First-principles data

With DFT-r2SCAN, we obtain for interstitial O in Ta3Nb2 in I4/mmm a binding energy of a single interstitial O atom of 4.59 eV, a relaxation volume Ω_rel of an interstitial oxygen atom of 6.6 Å³ and a total magnetic moment of the cell with one extra O atom relative to the pristine cell of 0.00 Bohr magnetons.